DFT results

compound  system  method  remark  result
amorphous SiO2 with 4.1 OH per nm²  inhibitor layer of trimethoxy(phenyl)silane (bound by SiPh(OMe)3 + H* → SiC8H11O2* + CH4O), 1.45 nm² cell  ωB97M-V//r²SCAN+rVV10  r2SCAN+rVV10 missed its lab check on layers' densities and losses; one patch of a glass that a learned potential made; the slab has a lower form; this layer may not form  ΔE_rxn per added molecule, 0 → 0.7 nm⁻² -1.00 eV; ΔE_rxn per added molecule, 0.7 → 1.4 nm⁻² -0.80 eV; ΔE_rxn per added molecule, 1.4 → 2.1 nm⁻² -0.86 eV; ΔE_rxn per added molecule, 2.1 → 2.8 nm⁻² -0.34 eV
bare Cu(111)  inhibitor layer of 1-hexene (bound by BuCHCH2 → C6H11* + ½ H2), 1.48 nm² cell  optB88-vdW//r²SCAN+rVV10  r2SCAN+rVV10 missed its lab check on layers' densities and losses  ΔE_rxn per added molecule, 0 → 0.7 nm⁻² -0.07 eV; ΔE_rxn per added molecule, 0.7 → 1.3 nm⁻² -0.10 eV; ΔE_rxn per added molecule, 1.3 → 2 nm⁻² -0.14 eV
TiO₂(101) (anatase, clean surface)  ordered monolayer of the carboxylic acid C3H6O2 (R-COOH → RCOO* + H*, R = ethyl, H* on a surface anion)  rev-vdW-DF2  not checked against measurements; a small difference, which magnifies errors  differential reaction energy per molecule from 2.58 to 3.45 molecules/nm² (negative = favorable) -1.5 eV
pristine TiN(100)  inhibitor layer of butanethiol (bound by BuSH → C4H9S* + ½ H2), slab cell with a surface area of 1.78 nm²  RPBE//r²SCAN+rVV10  r2SCAN+rVV10 missed its lab check on layers' densities and losses; its electronic state is in doubt  ΔE_rxn per added molecule, 3.9 → 4.5 nm⁻² -0.09 eV; ΔE_rxn per added molecule, 4.5 → 5 nm⁻² 0.86 eV; ΔE_rxn per added molecule, 5 → 5.6 nm⁻² 1.21 eV; ΔE_rxn per added molecule, 5.6 → 6.2 nm⁻² 1.36 eV
bare molybdenum(110)  inhibitor layer of benzenethiol (bound by PhSH → C6H5* + S* + ½ H2), slab cell with a surface area of 1.54 nm²  r²SCAN+rVV10  this method missed its lab check on layers' densities and losses; the first product reacted further; this form may be reached only by further steps  ΔE_rxn per added molecule, 0 → 0.7 nm⁻² -5.83 eV; ΔE_rxn per added molecule, 0.7 → 1.3 nm⁻² -5.90 eV; ΔE_rxn per added molecule, 1.3 → 2 nm⁻² -4.64 eV; ΔE_rxn per added molecule, 2 → 2.6 nm⁻² -3.21 eV
bare ruthenium(0001)  inhibitor layer of CF3C2H4SH (bound by CF3C2H4SH → C3H4SF3* + ½ H2), slab cell with a surface area of 1.57 nm²  r²SCAN+rVV10  this method missed its lab check on layers' densities and losses  ΔE_rxn per added molecule, 3.8 → 4.4 nm⁻² -2.37 eV; ΔE_rxn per added molecule, 4.4 → 5.1 nm⁻² -1.49 eV; ΔE_rxn per added molecule, 5.1 → 5.7 nm⁻² -1.29 eV; ΔE_rxn per added molecule, 5.7 → 6.3 nm⁻² 0.85 eV
amorphous HfO2 with 6.7 F per nm²  inhibitor layer of aniline (bound by aniline → aniline*), 1.19 nm² cell  ωB97M-V//r²SCAN+rVV10  r2SCAN+rVV10 missed its lab check on layers' densities and losses; one patch of a glass that a learned potential made; the slab has a lower form  ΔE_rxn per added molecule, 0 → 0.8 nm⁻² -1.56 eV; ΔE_rxn per added molecule, 0.8 → 1.7 nm⁻² -1.78 eV; ΔE_rxn per added molecule, 1.7 → 2.5 nm⁻² -1.65 eV; ΔE_rxn per added molecule, 2.5 → 3.3 nm⁻² -1.13 eV; ΔE_rxn per added molecule, 3.3 → 4.2 nm⁻² -0.52 eV
bare tungsten(110)  inhibitor layer of iodoethane (bound by EtI → C2H4* + I* + ½ H2), slab cell with a surface area of 1.48 nm²  RPBE//r²SCAN+rVV10  r2SCAN+rVV10 missed its lab check on layers' densities and losses; the first product reacted further  ΔE_rxn per added molecule, 0 → 0.7 nm⁻² -1.79 eV; ΔE_rxn per added molecule, 0.7 → 1.3 nm⁻² -1.77 eV; ΔE_rxn per added molecule, 1.3 → 2 nm⁻² -1.62 eV; ΔE_rxn per added molecule, 2 → 2.7 nm⁻² -0.55 eV; ΔE_rxn per added molecule, 2.7 → 3.4 nm⁻² 1.58 eV